Simulation summary

Calculations on an O_P center in tetragonal NaZnP [#129] with r²SCAN with HSE06 band edges (remark: further charges may be stable) yield a transition level above valence band (+1/-1) of 1.27 eV and a transition level below conduction band (+1/-1) of 0.50 eV.
Calculations on the (100) surface of CoGeS [P21/c] (ending in Ge over Co, from the bulk band edges) with HSE06 yield an ionization potential of 4.17 eV.
With r²SCAN+rVV10 with HSE06 band edges, we obtain for a V_O center in monoclinic Sn₃O₄ [#14] (site 4e at 0.23 0.68 0.5, in the growth that favours it most) (remark: further charges may be stable) a formation energy with Fermi level at valence band top (charge +2) of -0.10 eV, a formation energy with Fermi level at valence band top (charge +1) of 0.65 eV, a formation energy with Fermi level at valence band top (charge 0) of 1.49 eV, a formation energy with Fermi level at valence band top (charge -1) of 3.63 eV and a formation energy with Fermi level at valence band top (charge -2) of 6.25 eV.
Calculations on N migration by the vacancy mechanism in Sc2O3 [Ia-3] (bixbyite, on O's site, paired with a vacancy of O, charge -1) with HSE06 yield a migration barrier (in all three dimensions) of 2.94 eV and a top of the highest hop in which the guest moves of 2.91 eV.